formula & system & method & remark & adsorption energy relative to that on the clean surface (positive = destabilized) [eV] \\
\hline
Si$_2$H$_6$ on Mo$_3$Si(110) with Si termination and an Br precoverage of 7.4 per nm² & slab area 1.35 × 10⁻¹⁴ cm² per cell & optB88-vdW//rev-vdW-DF2 & the same calculation in rev-vdW-DF2 missed its lab check on clean surfaces; an adsorbate has partly split; it binds differently on the clean surface & 1.12 \\